Simulation summary

Si2(CN2)N2 in Aea2, P on N's site, site 8b at 0.03 0.09 0.06, in equilibrium with the phases into which the crystal would decompose; r2SCAN with HSE06 band edges (remark: further charges may be stable); formation energy for EF in the middle of the band gap: 3.72 eV
cubic Sc2O3, vacancy–Mg complex (V_Sc–Mg_Sc); r²SCAN (remark: Mg_Sc–v_Sc(-4) may not be converged); binding energy for (Mg_Sc-V_Sc) (q = -4) from Mg_Sc (q = -1) + V_Sc (q = -3) (positive if bound): -0.82 eV